Formula	Space group	Functional	Result
Sr<sub>3</sub>Bi<sub>4</sub>	Cmcm, #63	r2SCAN+rVV10	density of states at the Fermi energy including spin-orbit interaction 0.35 per eV per atom
MgCuAu4Al2	R-3m	r2SCAN	density of states at the Fermi energy including spin-orbit interaction 0.24 per eV per atom
AgAu<sub>3</sub>Al<sub>2</sub>	C2/m, #12	r2SCAN	density of states at the Fermi energy including spin-orbit interaction 0.28 per eV per atom
Au<sub>4</sub>In<sub>2</sub>Bi	C2/c, #15	r2SCAN	density of states at the Fermi energy including spin-orbit interaction 0.37 per eV per atom
BaAuSb<sub>3</sub>	P2<sub>1</sub>/m, #11	r2SCAN+rVV10	density of states at the Fermi energy including spin-orbit interaction 0.36 per eV per atom
BiThNSe2	P4/nmm	r2SCAN+rVV10	density of states at the Fermi energy including spin-orbit interaction 0.03 per eV per atom
CoIr4Al5	P4/mmm	r2SCAN	density of states at the Fermi energy including spin-orbit interaction 0.16 per eV per atom; SOC-corrected cohesive energy 5.74 eV per atom
PtAl<sub>3</sub>	P2<sub>1</sub>/m, #11	r2SCAN	density of states at the Fermi energy including spin-orbit interaction 0.24 per eV per atom; SOC-corrected cohesive energy 4.65 eV per atom
Y<sub>2</sub>IrPd	P4/mmm, #123	r2SCAN	density of states at the Fermi energy including spin-orbit interaction 0.43 per eV per atom
LaPdPtIn	P-3m1, #164	r2SCAN	density of states at the Fermi energy including spin-orbit interaction 0.49 per eV per atom
Mn<sub>3</sub>Pd<sub>2</sub>Au<sub>3</sub>	P-62m, #189	r2SCAN	density of states at the Fermi energy including spin-orbit interaction 0.28 per eV per atom
AcRuIrGe<sub>2</sub>	I-4m2, #119	r2SCAN	density of states at the Fermi energy including spin-orbit interaction 0.44 per eV per atom
ordered YTe<sub>0.75</sub>S<sub>0.25</sub>	Cmmm, #65	r2SCAN+rVV10	density of states at the Fermi energy including spin-orbit interaction 0.37 per eV per atom
SrHfSb<sub>2</sub>	R-3m, #166	r2SCAN+rVV10	density of states at the Fermi energy including spin-orbit interaction 0.18 per eV per atom
BaNiBi<sub>2</sub>	Cmcm, #63	r2SCAN+rVV10	density of states at the Fermi energy including spin-orbit interaction 0.38 per eV per atom
Pt8GaSi2	C2/m	r2SCAN	density of states at the Fermi energy including spin-orbit interaction 0.37 per eV per atom